First-principles data

Calculations on Ce2U2B3C5 in Pmm2, orthorhombic with SCAN (remark: doubtful: it includes the strain energy of another functional's geometry) yield an energy of formation of -0.36 eV/atom.

With DFT (LDA), we obtain for the neutral V_Mg defect (site 6 of 7) in Mg7ZnO8 in Cm, monoclinic (pure-element reservoirs, 32-atom supercell) (remark: doubtful: it includes the strain energy of another functional's geometry) a defect formation energy of 8.90 eV.